First-principles data

We ran r2SCAN+rVV10 on the band of the Si-O stretch of OH bonded to Hf and Si (one mode per cell) at the reacting site before the step O-H* + O-HfBr3* → (O)2HfBr2* + HBr (earlier: HfBr4 binds at O-H and loses Br as HBr) on amorphous SiO2 surface with 4.1 OH groups per nm² (1.5 nm² per periodic cell) (remark: one small patch, and a learned potential made the glass) and found that its avg. bond length (stretching bonds) is 1.676 angstrom, its Cartesian interatomic force constant along the bond is 18.5 eV/Å² and its contribution of the assigned motion to the band is 75 %.